1. ordered Ta0.5Nb0.5P (P-6m2): DFT-PBE formation energy -0.71 eV atom⁻¹
2. WTaSe2Te2 (P-6m2): r2SCAN+D3(BJ) computed electronic band gap 0.00 eV
3. Mg10GeBi (C2), +2.4% biaxial strain in the (001) plane, other dimensions held: AM05 (remark: doubtful) E(ε) − E(0) 7.227 meV atom⁻¹
4. sarcopside-type Ni3P2O8: mBJ largest local magnetic moment (spin contribution) 1.835 μ_B
5. TiCoNiAl (P4mm): DFT-PBE volume per atom 12.7 Å³/atom
6. GdInPb (P6_3/mmc): PET-OMat-S (machine-learned potential) lowest optical phonon frequency at Γ (imaginary shown as negative) -33.36 1/cm
7. AuCu2I3 (P3m1), uniaxial [11-20] strain of +1.2%: PBE+D3(BJ) (remark: doubtful: the differences between the cells may be largely numerical noise or rounding) average electron effective mass 0.11 m_0
8. Sn3PtSe8 (C2/m): DFT-r2SCAN average electron effective mass 0.36 m_0